DFT results

Ga2Se3 (monolayer, structure type α-In2Se3) (relaxed from a polar start, fourfold metal below and sixfold above) was studied in r2SCAN meta-GGA (remark: not checked against measurements), where its unit-cell parameter equals 3.793 Å, its thickness from atomic positions (z_max − z_min) equals 6.28 Å, its height of the middle anion above the metals' mean equals 0.362 Å, its 2D polarization P_z (+z upward, normal to the layers) equals -11.20 pC/m and its electrostatic potential difference (top vacuum minus bottom vacuum) equals -1.265 V.
Chromium at the lithium position in ferroelectric lithium niobate in R3c, no. 161 was studied in r²SCAN with HSE06 band edges (remark: a further charge may be stable; this method missed its lab check), where its maximum stable charge state equals 5 e and its lower end of the stable charge-state range equals 0.00 e.
Within DFT (PBEsol), wurtzite AlN with Ca on 16.7% of the cation sites and V on 8.33% of the cation sites (stress-free, one quasi-random Al36Ca8V4N48 cell, single domain) (remark: the same calculation in r2SCAN+rVV10 missed its lab check) is found to have a d33 piezoelectric coefficient of 10.6 pm/V, a d31 piezoelectric coefficient of -4.2 pm/V, a d15 piezoelectric coefficient of -5.2 pm/V and an effective thin-film piezoelectric constant d33,f, clamped in plane, along c of 6.72 pm/V.
The reaction Ru(C6H6)(chd·H)* + H2 → RuH(C6H6)(chd·H)* + H* (with that H on an atom that held the fragment) on methylated amorphous SiO2 (a model of SiOCH), with 2.8 Si-CH3 and 1.4 OH per nm², carrying the product of O-H* + Ru(C6H6)(chd) → O-Ru(C6H6)(chd·H)* (1.45 nm² cell, gas at 10 Pa) was studied in transition-state theory on r²SCAN+rVV10 (remark: not checked against measurements; a by-product's leaving isn't counted; a lower path may exist; a product has no bond to the surface, and might desorb; one patch of a glass that a learned potential made; other bonds change too; the product can fall back, so it assumes a further step that takes 1 s; the slab may have a lower form; with estimated vibrations), where its log10(r_net / s⁻¹) per site at 150 °C, competing reactions neglected equals -12.5, its log10(r_net / s⁻¹) per site at 250 °C, competing reactions neglected equals -9.6, its log10(r_net / s⁻¹) per site at 350 °C, competing reactions neglected equals -8.1 and its log10(r_net / s⁻¹) per site at 450 °C, competing reactions neglected equals -8.4.
One impact of a neutral 15 eV Ar atom on Si(100)-(2×1):Br with one Br per dimer Si atom (incident along the normal, aimed at a point 0.1 Å from the middle of the widest gap between the top atoms, on a line that passes 1.90 Å from Si 1.2 Å below the top and 0.15 Å from Si 2.5 Å below the top, slab at 0 K, at the moment of the greatest force on the projectile) was studied in r2SCAN meta-GGA (remark: not checked against measurements; one trajectory, not a mean), where its P.E. w.r.t. the resting slab and a non-interacting projectile equals 9.13 eV.
Within B2GP-PLYP-D3(BJ)//ωB97X-D3(BJ), the gas-phase dissociation GaMe2(OSiH3) → GaMe2 + SiH3O (remark: not checked against measurements) is found to have a BDE at 0 K of 5.02 eV.
Within harmonic transition-state theory on optB88-vdW//rev-vdW-DF2, HCO* → CO* + H* on Mo(321) (remark: the same calculation in rev-vdW-DF2 missed its lab check on barriers) is found to have a log10 of the forward rate constant in s⁻¹ at 200 °C of 8.2, a log10 of the forward rate constant in s⁻¹ at 300 °C of 9.1, a log10 of the forward rate constant in s⁻¹ at 400 °C of 9.8 and a common logarithm of the rate constant of the back reaction in s⁻¹ per site, at 300 °C and unit coverages of 4.1.
gaseous CCl3O (name: trichloromethoxy radical) was studied in r²SCAN-D4//ωB97X-D3(BJ) (remark: not checked against measurements), where its vertical ionization energy equals 10.90 eV, its adiabatic IE to a weakly bound cationic complex of fragments equals 8.51 eV, its VEA equals 3.60 eV and its vertical photodetachment energy of the anion equals 5.22 eV.
Migration of the In_Ti–V_Ti pair in hcp titanium (path: the lowest for long-range travel within one plane) was studied in r2SCAN meta-GGA (remark: a rival form or path lies close; the same calculation in PBEsol missed its lab check), where its migration volume ΔV_m = ∂E_m/∂P equals -1.3 Å3, its strain derivative of the migration barrier for biaxial strain in the (001) plane (tensile positive) equals 2 meV/%, its smallest signed change in migration barrier per unit tensile strain over all orientations, uniaxial stress along [100] equals -41 meV/% and its highest change in migration barrier per unit tensile strain over all orientations, uniaxial stress along [100] equals 78 meV/%.
Pd on Al's site in wurtzite AlN in P63mc (neutral, 3 unpaired electrons, 1e20 defects/cm³) was studied in r²SCAN + T-matrix and Boltzmann transport (remark: this method missed its lab check; leaves out scattering by the defect's spin or reorientation), where its average phonon-defect scattering rate at 2 THz equals 3.5 ns⁻¹, its average phonon-defect scattering rate at 3 THz equals 250 ns⁻¹, its average phonon-defect scattering rate at 4 THz equals 170 ns⁻¹, its average phonon-defect scattering rate at 6 THz equals 56 ns⁻¹, its average phonon-defect scattering rate at 8 THz equals 83 ns⁻¹ and its average phonon-defect scattering rate at 12 THz equals 100 ns⁻¹.
The reaction MeSH → SMe* + H* (by S-H scission; MeSH = methanethiol) on a-Al2O3 with an OH site density of 7.2 sites/nm² (1.11 nm² cell, gas at 10 Pa) was studied in transition-state theory on ωB97M-V//r²SCAN+rVV10 (remark: r2SCAN+rVV10 missed its lab check on sticking probabilities; one patch of a glass that a learned potential made; the slab has a lower form; with estimated vibrations), where its log k (base 10, k in s⁻¹) for the surface reaction from the adsorbed state at 250 °C equals 4.6.
Within ωB97M-V//ωB97X-D3(BJ), gaseous RuMe2⁺ (cation of: dimethylruthenium) is found to have a ground-state 2S + 1 value of 4.
Rh_3 cluster on monolayer WS2 (unreacted with the surface) was studied in rev-vdW-DF2 (remark: the same calculation in r2SCAN+rVV10 missed its lab check), where its energy of the heaped or upright form less the flat-lying form equals 0.41 eV.
Within RPBE ΔSCF on r²SCAN+rVV10 geometries, an O atom (bonded to C) of intact adsorbed COS on Ir(111), with a quarter layer of O in fcc hollows (2×2) (coverage 0.98 per nm²) (remark: its lab check passed, but had no case like this; at best metastable, as a reacted form is lower) is found to have an O 1s binding energy (referenced to the Fermi level, calibrated to one measured line) of 530.23 eV.
gaseous Ru(CO)3(PH3) (name: tricarbonyl(phosphine)ruthenium) was studied in ωB97M-V//ωB97X-D3(BJ), where its proportion of Ru 4d character in the vertically ionised molecular orbital equals 77 %, its proportion of Ru 5s character in the vertically ionised molecular orbital equals 8 %, its proportion of C 2p character in the vertically ionised molecular orbital equals 7 %, its proportion of O 2p character in the vertically ionised molecular orbital equals 6 % and its √⟨r²⟩ of the orbital emptied upon vertical ionization equals 1.4 Å.
Within r2SCAN meta-GGA, a free-standing 0.94 nm thick (110) film of Ta in Im-3m (4 atomic layers, 300 K, current along [001]) (remark: not checked against measurements) is found to have a Sharvin conductance per width G_Sh/W at a Fermi-level offset of -0.2 eV of 22.1 G₀/nm, a Sharvin conductance per width G_Sh/W at a Fermi-level offset of -0.1 eV of 19.1 G₀/nm, a Sharvin conductance per width G_Sh/W at a Fermi-level offset of +0.1 eV of 18.3 G₀/nm and a Sharvin conductance per width G_Sh/W at a Fermi-level offset of +0.2 eV of 17.6 G₀/nm.
Within transition-state theory on rev-vdW-DF2//r²SCAN+rVV10 (no better than guessing on published processes), the initial uptake of MoO2Cl2 after the inhibitor benzotriazole (100 Pa; a layer with a one-molecule gap in each cell wherever it stays) on bare Mo(110) versus amorphous SiO2 with 4.1 OH per nm² (precursor at 10 Pa) (remark: this method missed its lab check on sticking probabilities; first steps on ideal surfaces, not a film's selectivity; one patch of a glass that a learned potential made; the slab has a lower form; this approach missed its lab check on selectivity; uptake on Mo(110) may be too high; uptake on SiO2 may be too low) is found to have a log10(R_Mo(110)/R_SiO2) for uptake at 250 °C of 7.3 and a log10(R_Mo(110)/R_SiO2) for uptake at 400 °C of 6.7.
Within r²SCAN+rVV10, HF-adsorbed a-InGaZnO4 (6.0 HF/nm², initially bare surface) (1.16 nm² cell) (remark: a rebuilt layer, which a real surface needn't reach; from a provisional projection; one patch of a glass that a learned potential made) is found to have a bond-averaged ICOHP before surface treatment for the retained back bonds to zinc of a raised surface oxygen atom binding 1 added H of -2.26 eV and a post-modification average ICOHP of the intact back-bonds to Zn from a raised surface O coordinated to 1 added H of -2.50 eV.
Within r²SCAN + T-matrix and Boltzmann transport, yttrium at the gallium position in α-gallium oxide in R-3c, no. 167 (neutral, averaged over directions) (remark: this method missed its lab check) is found to have a critical defect density n_c for a 10% loss of lattice thermal conductivity (LTC) at 300 K of 7.5e+19 cm⁻³.
r-TiO2 (rutile phase) ((101) film at +3% biaxial strain, space group P1, the ideal rutile cell's axes) was studied in DFT-LDA (remark: not checked against measurements; undoped rutile TiO2 comes out much too soft), where its mean Ti polar displacement along the a axis equals 0.001 Å, its site-averaged Ti polar displacement δ_b equals 0.001 Å, its mean polar off-centring of titanium along the c axis equals 0.000 Å and its ionic dipole moment per unit volume from formal charges equals 0.4 μC/cm².
Within DD-RSH-CAM, H on N's site in β-Si3N4 in P63/m (on the 2c site with 3 Si neighbours at a mean 1.73 Å) (remark: the carriers may be the host's own; a charge may not be stable) is found to have a (2-/3-) level relative to the valence band maximum of 6.52 eV and a (2-/3-) level's depth below the conduction band minimum of 0.36 eV.
Within HSE06 on r²SCAN geometries, an O atom (bonded to 1 In and 3 Zn; 3.99 Å from the defect) at an O vacancy holding one H (charge -1; as H on metal; the missing O was bonded to 3 In and 1 Zn; nearest metals In at 1.7 Å, Zn at 2.0 Å, Zn at 2.2 Å, Zn at 2.7 Å and Zn at 3.0 Å) in amorphous In-Zn oxide (In:Zn = 1:3) (remark: such values missed their lab check; a learned potential made the glass; it may ionize in a larger cell; metals trap two of the electrons, and in HSE06 such forms are almost never as stable as charge +1; the sign means little, as η is near 1) is found to have a ¹⁷O quadrupole coupling C_Q (eQV_zz/h) of -1.33 MHz.
the Pt–Pb pair (neutral atoms, isolated) (lowest electronic state found, spin-unrestricted) was studied in scalar-relativistic r²SCAN, where its net number of unpaired spins at a separation of 1.1 Å equals 2, its net number of unpaired spins at a separation of 1.2 Å equals 2, its net number of unpaired spins at a separation of 1.3 Å equals 2, its net number of unpaired spins at a separation of 1.4 Å equals 2, its net number of unpaired spins at a separation of 1.5 Å equals 2 and its net number of unpaired spins at a separation of 1.6 Å equals 0.00.
Within HSE06 hybrid DFT, the vacancy-fluorine pair (V_In–F_O) in cubic indium oxide (charge -1, spin 1/2, on the In site with 6 O at a mean 2.19 Å, about C1 symmetry) (remark: this charge is never the stable one) is found to have a combined contribution of all fluorine atoms to the net spin magnetisation of 0.00 electrons, a combined contribution of all indium atoms to the net spin magnetisation of -0.02 electrons and a combined contribution of all oxygen atoms to the net spin magnetisation of 1.02 electrons.
The reaction Mo(cht)(CO)3 → Mo(cht)(CO)2* + CO* (Mo(cht)(CO)3 = tricarbonyl(cycloheptatriene)molybdenum) on TiN (100), bare (1.16 nm² cell, gas at 10 Pa) was studied in transition-state theory on rev-vdW-DF2//r²SCAN+rVV10 (remark: this method missed its lab check on sticking probabilities), where its log10(k_rev/s⁻¹) at 250 °C equals -2.8.
Within HSE06 hybrid DFT, La on Hf's site next to a vacancy of O in monoclinic HfO2 in P21/c (charge -2, spin 1/2, on the O site with 3 Hf at a mean 2.08 Å, about C1 symmetry, nucleus: O with 3 Hf at 2.05 to 2.10 Å, 3.7 Å from the atom with the most spin) is found to have an isotropic hyperfine parameter a for ¹⁷O of -20.8 MHz, an electron–nuclear dipolar coupling constant T for ¹⁷O (A∥ = A_iso + 2T) of -3.91 MHz, an oxygen-17 quadrupole coupling constant (QCC) of 1.06 MHz, an electric field gradient asymmetry parameter of 0.33, a Voronoi spin population of the atom of 0.057 electrons and a N_s↑ − N_s↓ in the atom's PAW sphere of 0.002 electrons.
the aqueous cleavage of the In-O bond of In(OH)2(H2O)-OZn(OH)(H2O)2 (a cluster model of an oxide of In, Ga, Zn or Sn, such as IGZO or ITO) by H2O2 (keeping its O-O bond) (3 further explicit waters, etchant at 1 mol/L, a path on which the metal first binds the new group) was studied in r²SCAN-D4/SMD//B3LYP-D4 (remark: this method missed its lab check; the change with temperature is unreliable; the metal has fewer neighbors than in many solids, so may react far more easily than its film; the metal may hold too few waters; ωB97M-V's barriers on metals are below measured ones; forms with a further bridge, which can be much lower, were left out), where its log10 of the Eyring rate constant per bond (s⁻¹) at 80 °C and 1 M etchant equals 6.2.
Within transition-state theory on ωB97M-V//r²SCAN+rVV10, tetraisopropoxohafnium adsorbed on a-Ta2O5 with an OH site density of 4.7 sites/nm² (1.27 nm² cell) (remark: not checked against measurements; one patch of a glass that a learned potential made; the adsorbed molecule has a nearly broken bond; the slab has a lower form) is found to have an Arrhenius E_des for intact molecular desorption at 250 °C of 3.10 eV, a log10 of the first-order rate constant for molecular desorption in s⁻¹ at 150 °C of -11.9, a log10 of the first-order rate constant for molecular desorption in s⁻¹ at 250 °C of -4.8, a log10 of the first-order rate constant for molecular desorption in s⁻¹ at 350 °C of -0.1 and a log10 of the first-order rate constant for molecular desorption in s⁻¹ at 450 °C of 3.4.
Within ωB97M-V//ωB97X-D3(BJ), the dissociation of Bi(SiH3)3⁺ into Bi(SiH3)2⁺ and SiH3 in the gas phase (remark: not checked against measurements) is found to have a fragmentation energy at 0 K of 1.97 eV.
An O atom (bonded to C, and to Zr of the surface; accepting an H bond from O) of intact adsorbed acetylacetone (enol) on hydroxylated (-111) surface of monoclinic ZrO2 with 4.5 bridging OH groups per nm² (coverage 0.75 per nm²) was studied in HSE06 ΔSCF on r²SCAN+rVV10 geometries (remark: its lab check passed, but had no case like this; at best metastable, as a reacted form is lower; a bond of the surface opens), where its O 1s XPS binding energy referred to the vacuum level of the surface before adsorption and calibrated to a single measured peak equals 535.92 eV and its O 1s binding energy shift relative to the substrate peak equals 1.28 eV.
Within ωB97M-V/SMD//B3LYP-D4, the first transition state in the aqueous cleavage of the Si-O bond of Si(OH)3-OSi(OH)3 (a cluster model of SiO2) by HF2⁻ with NH4⁺ (3 further explicit waters, etchant at 1 mol/L, its parts already together, associative path; at this point: Si-F forms) is found to have a Si–O(leaving group) Wiberg bond index of 0.65, an IAO net charge q(Si) of the central atom of 1.92 e, an IAO charge on the leaving O of -1.03 e and a Wiberg bond index (WBI) for the incipient Si–F bond of 0.21.
The etch step (*Ge)(*GeH)(*Si)SiH + Cl2(g) → (*Ge)(*Si)SiHCl + *GeHCl (Cl2 breaking the Si-Ge dimer bond) on H-terminated Si0.5Ge0.5(100)-(2×1) surface with one H per dimer atom (at a site where one Si atom starts bonded to H at 1.49, Si at 2.36, Ge at 2.40, Ge at 2.45 Å, 1.22 nm² cell) was studied in transition-state theory on HSE06-D3(BJ)//r²SCAN+rVV10 (remark: r2SCAN+rVV10 missed its lab check on barriers; a lower path may exist; one random arrangement of the alloy), where its log10 of the gas-surface reaction rate per open site in s⁻¹ at 1 Torr and 25 °C, gas phase as the initial state equals -1.7, its log10 of the gas-surface reaction rate per open site in s⁻¹ at 1 Torr and 250 °C, gas phase as the initial state equals 0.3, its log10 of the gas-surface reaction rate per open site in s⁻¹ at 1 Torr and 600 °C, gas phase as the initial state equals 1.5, its log10 of the surface reaction rate constant in s⁻¹ at 25 °C, from the adsorbed state equals 4.4, its log10 of the surface reaction rate constant in s⁻¹ at 250 °C, from the adsorbed state equals 7.9 and its log10 of the surface reaction rate constant in s⁻¹ at 600 °C, from the adsorbed state equals 9.7.